{"formula": "regular-density glassy SiO2 (structure created by bond switching)", "case": "reaction Si-O + NH3 → Si-NH2 + H-O of one molecule with one Si-O bond, one 1.62 Å bond taken as typical, in a 157° Si–O–Si linkage with 4 O on the attacked Si and 2 Si on the leaving-group O, reactant state with the molecule nearby", "xc": "r²SCAN+rVV10", "remark": "the glass is a bond-switching model", "distance from the attacked Si to the leaving O [Å]": 1.62, "distance from the attacked Si to the molecule's N [Å]": 3.56, "distance from the molecule's N to the transferred H [Å]": 1.02, "distance from the leaving O to the transferred H [Å]": 3.31}
{"formula": "organosilicate glass (SiCOH) with CH3/Si = 2/3 (Si27C18O45H54 model)", "case": "reaction Si-O + HCl → Si-Cl + H-O of one molecule with one Si-O bond, state: reactant complex, site: one bond picked for low ETS, r = 1.65 Å, attacked Si coordination: 3 O + 1 C, leaving O coordination: 2 Si at 127° to the bond", "xc": "r²SCAN+rVV10", "remark": "the glass is a bond-switching model", "distance from the attacked Si to the leaving O [Å]": 1.67, "distance from the attacked Si to the molecule's Cl [Å]": 3.58, "distance from the molecule's Cl to the transferred H [Å]": 1.31, "distance from the leaving O to the transferred H [Å]": 1.75}
{"formula": "fluorinated silicate glass (SiOF) containing 7 at.% F (Si36F8O68 cell)", "case": "reaction Si-O + HCl → Si-Cl + H-O of one molecule with one Si-O bond, activated complex for one scissile bond (1.62 Å, chosen for a low TS), attacked Si center bound to 4 O, leaving-group O to 2 Si at 131° to the scissile bond", "xc": "r²SCAN+rVV10", "remark": "the glass is a bond-switching model; leaves out any barrier to the bond's final parting; a higher saddle may lie on the way", "distance from the attacked Si to the leaving O [Å]": 1.78, "distance from the attacked Si to the molecule's Cl [Å]": 2.46, "distance from the molecule's Cl to the transferred H [Å]": 1.89, "distance from the leaving O to the transferred H [Å]": 1.03}